clean GaN(10-10), ordered monolayer of the carboxylic acid C7H6O2 (R-COOH → RCOO* + H*, R = phenyl, H* on a surface anion), 3.04 molecules/nm², 1 per cell | r²SCAN+rVV10 on rev-vdW-DF2 geometries (remark: not checked against measurements) | reaction energy per molecule relative to the uncoated surface and gas-phase molecules (negative = favorable) -4.04 eV
Pca2_1 ZrO2 (011) slab in vacuum (8 cation layers), top and bottom surfaces each with 3 NH replacing oxygen per 38 Å² cell, polar direction c | r²SCAN+rVV10 (remark: not checked against measurements; the bare film is only metastable; sensitive to the arrangement of H) | ionization energy shift with respect to the bare film (referenced to the bulk band edge, average of both faces) -0.89 eV
Y-doped ferroelectric orthorhombic HfO2 (Pca2_1) with 12.5% of the cations substituted, the dopants clustered on neighboring sites and charge-compensating vacancies on 3.12% of the O sites, unstressed, Hf28Y4O62 simulation cell, uniform polarization switching through a tetragonal intermediate structure | r²SCAN+rVV10 | P_sp (half the switching charge along c) 38.2 μC cm⁻² | mean anion displacement relative to the cations 0.414 Å | path-averaged effective charge of an anion -2.01 e
In-Ga-Zn oxide (amorphous, 1:4:1 metal atomic ratio), O atom (neighbours Ga at 1.84 Å (which has 4 O), Ga at 1.87 Å (4 O), Zn at 2.00 Å (4 O), In at 2.34 Å (5 O)), pristine structure from quench run 5 | HSE06 ΔSCF on r²SCAN geometries (remark: not checked against measurements; a learned potential made the glass) | O 1s binding energy relative to the average for oxygen in the defect-free film 0.98 eV
SiO2(101) (α-cristobalite, 4.9 single silanols/nm²), reaction B-O-H* + ZrCl4 → B-O-ZrCl3* + HCl (next cycle's ligand exchange; following O-H* + BCl3 → O-BCl2* + HCl and then O-BCl2* + H2O → O-BCl(OH)* + HCl and then O-BCl(OH)* + H2O → O-B(OH)2* + HCl; the grafted B is bonded to one O of the surface), simulation box cross-sectional area: 1.63 nm2 | rev-vdW-DF2//r²SCAN+rVV10 (remark: not checked against measurements) | E_ads before reaction (negative = bound) -0.95 eV | reaction energy from separated reactants to separated products -0.01 eV | ΔE_rxn (separated reactants → separated products, best site found) -0.26 eV | E(adsorbed products before desorption) − E(separated reactants) -0.55 eV | energy required to desorb the gaseous product 0.54 eV
SiH2I on Si-terminated C54 TiSi2(111) with preadsorbed C6H6 (1.7 nm⁻²), slab area 1.82 × 10⁻¹⁴ cm² per cell | optB88-vdW//rev-vdW-DF2 (remark: the same calculation in rev-vdW-DF2 missed its lab check on clean surfaces; the clean surface's cell may differ in width) | ΔΔE_ads vs. clean surface (positive = weaker binding) -0.20 eV
rearranged form of hydroxylated hexagonal La2O3(0001), with OH, recoil ejection of OH from the surface, kick along the outward normal to the group OH as a whole, which has 2 O-La bonds to the surface and whose O lies 0.76 Å below the highest atom, 1.20 nm² cell at 0 K | r²SCAN molecular dynamics (remark: not checked against measurements; it probably comes clear as an ion, and the cost of making it neutral is counted) | estimated outward kinetic energy of the ejected OH after a recoil of 6.239 eV 0.34 eV
the reaction Si3H8* → SiH3SiH2* + SiH3* on Si-terminated Mo3Si(110) precovered with 8.9 Cl per nm², 1.35 nm² cell | harmonic transition-state theory on optB88-vdW//rev-vdW-DF2 (remark: the same calculation in rev-vdW-DF2 missed its lab check on clean surfaces' barriers; the layer rearranges into a higher form than its reference, and a lower one may exist; DFT didn't follow the whole path) | log10(k_1/s⁻¹), forward step, T = 200 °C -18.8 | log10(k_1/s⁻¹), forward step, T = 300 °C -13.8 | log10(k_1/s⁻¹), forward step, T = 400 °C -10.4 | log10 of the site-normalized backward rate constant in s⁻¹ at unit coverages, 300 °C 3.7 | log10 of the reactive uptake coefficient at 300 °C, excluding site blocking by the layer -26.3
a Ge vacancy near the interface of pseudomorphic Ge on Si(001), 3.6 Å into the Ge from interface 1, at a site bonded to 4 Ge | HSE (remark: one site in one model; this method missed its lab check) | U_eff = E(q+1) + E(q−1) − 2E(q) at q = -1 0.20 eV
Si(100)-(2×1):F with F–Si–Si–F dimers, reacted Ti(NMe2)4 (split into C6H18FN3Ti (with F from the slab, with no bond to the surface) and C2H6N (on Si)), surface concentration Γ = 0.85 nm⁻² | r²SCAN on r²SCAN+rVV10 geometries (remark: other products may be lower) | ΔVL on adsorption with respect to the adsorbate-free substrate -1.49 eV
hexagonal TaB2 (#191), vacancy-mediated Si diffusion, substitutional on the Ta site, paired with V_Ta | RPBE on r²SCAN geometries (remark: not checked against measurements; an upper bound; activation energies built on it missed their lab check) | migration barrier within the (001) plane 4.28 eV | upper bound on the barrier to 3D long-range migration, E_m 6.65 eV | E_saddle,max (solute hops) − E_min (solute–vacancy pair) 0.88 eV
bare (111)-oriented copper surface, Si atom (bonded to 4 O) of intact adsorbed Si(OMe)4, surface concentration Γ = 1.14 nm⁻² | r²SCAN on r²SCAN+rVV10 geometries | ground-state partial charge on Si from Bader analysis 3.19 e
monoclinic InGaZnO4 (#10), Ga on the Zn site next to an O self-interstitial (Ga_{Zn}–O_{i}), ordered cations, spin moment of 0 μB in the +1 charge state and 1 μB in the 0 charge state, with the +1 state in a metastable geometry | HISS (remark: a lower electronic state was found; one charge is never the lowest (negative U); the pair isn't bound at some charges; such values missed their lab check) | lattice relaxation energy in charge state +1, starting from the relaxed structure of charge state 0 3.41 eV
hexagonal Ru (#194), V randomly substituted for Ru, 3.1 for every 100 atomic sites of the perfect crystal | GGA-PBEsol | typical V–V nearest-neighbor distance 3.71 Å | typical nearest-neighbor distance from V to Ru 2.60 Å | typical Ru–Ru nearest-neighbor distance 2.62 Å
tetragonal CuAl2 (#140), self-supporting film (orientation (101), thickness 0.75 nm), 12 atomic layers, Al termination top and bottom, bulk-truncated d_12(Al–Cu) = 0.34 Å, ordered N adatoms (4.3 nm⁻²) on the top face only | PBEsol on rescaled r²SCAN geometries (remark: partly reconstructed from the ideal cut) | density of states at the Fermi energy per conductor atom 0.246 states/(eV atom)
the aqueous cleavage of the Ge-Se bond of GeH2(OH)-SeGeH3 (a cluster model of GeSe) by H3PO4, 3 further explicit waters, etchant at 1 mol/L, direct path with no adduct | ωB97M-V/C-PCM//B3LYP-D4 (remark: this method missed its lab check; the change with temperature is unreliable; rough, as its top isn't a saddle) | log10(k_Eyring/s⁻¹) per bond at 80 °C with 1 mol/L etchant -1.2 | log10(k_Eyring/s⁻¹) per bond at 160 °C with 1 mol/L etchant -0.5
CO* on Al/Rh-terminated RhAl(110) precovered with 5.9 Al(CH3)/nm², slab area 1.01 × 10⁻¹⁴ cm² per cell | RPBE//rev-vdW-DF2 (remark: the same calculation in rev-vdW-DF2 missed its lab check on clean surfaces; the layer rearranges into a higher form than its reference, and a lower one may exist) | adsorption energy E_ads (negative = bound) -0.37 eV | ΔΔE_ads vs. clean surface (positive = weaker binding) 1.15 eV
Ir(111), with a quarter layer of O in fcc hollows (2×2), Cl atom (bonded to Ir of the surface) of reacted NbCl5 (split into Cl4Nb (on Ir and O) and Cl (on Ir)), coverage 0.98 per nm² | r²SCAN+rVV10 (remark: other products may be lower) | adsorbate–surface Cl–Ir bond length 2.29 Å | z coordinate relative to the highest non-hydrogen atom of the slab without adsorbate 1.1 Å
amorphous GaF3, ligand transfer F* + Hacac → acac* + HF, which hands acac to a top Ga atom (originally bonded to 5 F), periodic surface cell, 1.39 nm² in area | rev-vdW-DF2//r²SCAN+rVV10 (remark: r2SCAN+rVV10 missed its lab check on barriers; a lower path may exist; one site of one small amorphous model) | E(TS) − E(adsorbed state) 0.87 eV | transition-state energy relative to the separated reactants -0.51 eV | energy barrier of the back reaction from an intermediate 0.45 eV
interstitial O in amorphous In-Ga-O with an In/Ga atomic ratio of 1/2, at a site where it relaxes in charge state 0 to a peroxide ion, with O–Ga bonds of 1.91 and 1.94 Å on one O and 1.99 and 2.03 Å on the other | HISS (remark: a learned potential made the glass; not checked against measurements, and a related check on crystals missed; one site in one model; includes a lasting rearrangement of the glass) | transition level (0/2−) below E_c 1.55 eV
SiHBr3* → SiHBr2* + Br* on W(110) | rev-vdW-DF2 (remark: this method missed its lab check; it probably has a faster way to split) | forward barrier E_a,fwd, referenced to the adsorbed reactant 0.03 eV | transition-state energy relative to the gas-phase reactant -0.90 eV
decomposition of chemisorbed or physisorbed CH3CCH2 to surface-bound CH3CCH and H on Si/Ti-terminated Ti5Si3(0001) | optB88-vdW//rev-vdW-DF2 (remark: the same calculation in rev-vdW-DF2 missed its lab check; the program warned about an electronic state; no saddle, as the path falls straight to the products) | barrier along the proposed path, relative to the adsorbed reactant 0.09 eV
C in place of Si at the CoSi(001) (B20)/Ta(110) (bcc) coincidence interface, A = 1.15 nm² per solute, coincidence lattice of 6:15 surface meshes, azimuthal rotation 1°, Ta strained by 2.7% and -3.2% | RPBE (remark: the same calculation in r2SCAN missed its lab check; an idealized interface, with no sites tried inside the Ta; a lower structure may exist; a lower, rearranged form isn't counted; the interface was relaxed in a higher electronic state; the host has moments that may be an artifact; the conductor would break within itself first) | Rice-Wang ΔW_sep per solute, solute retained on the cleaved CoSi surface (< 0 embrittling) 1.34 eV
cubic RuSi (#221), vacancy-mediated Y diffusion, substitutional on the Ru site, paired with a Ru vacancy, chemical potentials limited by the elemental phases or spontaneous vacancy formation, competing compounds neglected | optB86b-vdW on r²SCAN geometries (remark: the same calculation in r2SCAN missed its lab check; may not be converged with the cell's size; an upper bound; diffusion in real samples may be far faster) | diffusion activation energy at the equilibrium vacancy concentration under Ru-rich conditions 3.93 eV | diffusion activation energy at the equilibrium vacancy concentration under Si-rich conditions 3.33 eV
In-Ga-Zn oxide (amorphous, 2:1:1 metal atomic ratio), In atom (bonded to 5 O; to 6 O without the defect; 2.66 Å from the defect) at an O vacancy holding two H (charge +2; as one H on metal and a hydroxyl; the missing O was bonded to 1 In, 2 Ga and 1 Zn; nearest metals Ga at 1.7 Å, Zn at 2.0 Å, In at 2.2 Å, Ga at 2.9 Å and In at 3.8 Å) | LAK on r²SCAN geometries (remark: such values missed their lab check, which had only other elements; a learned potential made the glass) | ¹¹⁵In NMR quadrupolar coupling parameter C_Q -201 MHz
Pca2_1 Hf0.5Zr0.5O2 (101) slab in vacuum (8 cation layers), spontaneous polarization along c, Hf and Zr on alternating atomic planes, 1 × 2 lateral cell, positive face gains and negative face loses 1 O²⁻ per 74 Å² | r²SCAN+rVV10 (remark: not checked against measurements) | longitudinal surface stress along the 5.04 Å edge of the surface cell (negative if compressive) -1.37 N/m | surface stress f_⊥ (perpendicular to the 5.04 Å cell edge, positive for tension) 4.03 N/m | magnitude of the surface shear stress along the 5.04 Å cell edge 0.57 N/m
alpha-Al2O3 (R-3c), C on O's site next to Zn on Al's site, charge -1, spin 1, about C1 symmetry, nucleus: Al with 5 O at 1.87 to 2.01 Å and 1 C at 1.91 Å, 1.91 Å from the atom with the most spin | r²SCAN on HSE06 geometries | ²⁷Al quadrupolar coupling constant -13.5 MHz | site spin magnetisation (Voronoi-cell integration) 0.007 electrons
orthorhombic HfO2 (#29), F substitutional on O next to an Y substitutional on Hf (F_{O}–Y_{Hf}), charge +1, spin 1/2, on the O site with 3 Hf at a mean 2.10 Å, about C1 symmetry, nucleus: Hf with 7 O at 2.04 to 2.22 Å, 2.17 Å from the atom with the most spin | PBEsol on HSE06 geometries (remark: the electron may be partly the host's own; the isotropic part lacks core polarization) | isotropic component of the ¹⁷⁷Hf hyperfine tensor -14.7 MHz | ¹⁷⁷Hf anisotropic hyperfine parameter b (A∥ = a + 2b) 0.42 MHz
reaction Al(N(CH3)2)3* → Al(N(CH3)2)2* + N(CH3)2* on Al/Ni-terminated NiAl(110) precovered with 2.4 dmap per nm², 1.64 nm² cell, dmap: 1-dimethylamino-2-propoxide | harmonic transition-state theory on rev-vdW-DF2 (remark: this method missed its lab check on clean surfaces' barriers; the layer has a lower arrangement that the search missed; the surface itself rearranges; the layer rearranges into a higher form than its reference, and a lower one may exist; any barrier to entering the layer is left out; may be too fast, as any rise to the separated fragments isn't counted) | log10 of the reactive uptake coefficient at 300 °C, excluding site blocking by the layer -8.3
a-GaZnO (Ga:Zn = 1:5), O atom (bonded to 1 Ga and 3 Zn; 2.79 Å from the defect) at an O vacancy holding two H (charge +2; as one H on metal and a hydroxyl; the missing O was bonded to 4 Zn; nearest metals Zn at 1.9 Å, Zn at 1.9 Å, Zn at 2.3 Å, Zn at 2.9 Å and Zn at 3.1 Å) | LAK on r²SCAN geometries (remark: such values missed their lab check; a learned potential made the glass) | ¹⁷O QCC (C_Q) 4.27 MHz
PF adspecies on the Si termination of Mo5Si3(110) | optB88-vdW//rev-vdW-DF2 (remark: the same calculation in rev-vdW-DF2 missed its lab check) | formation energy relative to HF(g), PH3(g) and H2(g) -1.45 eV
pristine MgO(100), C atom (in a molecule with no bond to the surface; bonded to 3 H and N; one of 6 alike) of intact adsorbed HfCp(NMe2)3, surface concentration Γ = 0.71 nm⁻² | r²SCAN+rVV10 | shortest C–H bond length 1.09 Å | maximum C–H bond length 1.10 Å | d(C–N) 1.46 Å | z coordinate relative to the highest non-hydrogen atom of the slab without adsorbate 2.9 Å